Simulation summary

According to optB88-vdW on rev-vdW-DF2 geometries, an ordered monolayer of the carboxylic acid C7H5F9O2 (R-COOH → RCOO* + H*, R = 1H,1H,2H,2H-perfluorohexyl, H* on a surface anion) on bare GaN(10-10) (2.43 molecules per nm², 2 per cell) (remark: not checked against measurements) has a monolayer formation energy per molecule from the uncoated substrate and the vapor (negative values favorable) of -4.25 eV.
According to rev-vdW-DF2, an ordered monolayer of the carboxylic acid C12H24O2 (R-COOH → RCOO* + H*, R = undecyl, H* on a surface anion) on rutile TiO2, clean (110) surface (5.23 molecules per square nanometre, with 2 in the computational cell) (remark: not checked against measurements; sensitive to the slab's thickness; not every molecule is bonded to the surface; protons moved, so the layer isn't quite the equation's product) has a monolayer formation energy per molecule from the uncoated substrate and the vapor (negative values favorable) of -2.18 eV and a ΔE_rxn per unit area (vs uncoated surface + gas, negative if exothermic) of -11.4 eV/nm².
At the r²SCAN+rVV10 on rev-vdW-DF2 geometries level, an ordered monolayer of the thiol C12H23F3S (R-SH → RS* + ½ H2, R = 12,12,12-trifluorododecyl) on bare Al(111) substrate (4.84 molecules per square nanometre, with 1 in the computational cell) (remark: not checked against measurements; a thicker slab binds a little more weakly) shows a monolayer formation energy per molecule from the uncoated substrate and the vapor (negative values favorable) of -2.09 eV.
At the optB88-vdW on rev-vdW-DF2 geometries level, an ordered monolayer of the phosphonic acid C10H6F17O3P (R-PO(OH)2 → RPO3H* + ½ H2, R = 1H,1H,2H,2H-perfluorodecyl) on bare Ir(111) (2.24 molecules per nm², 1 per cell) (remark: not checked against measurements; a thicker slab probably binds a little more strongly) shows a monolayer formation energy per molecule from the uncoated substrate and the vapor (negative values favorable) of -2.07 eV.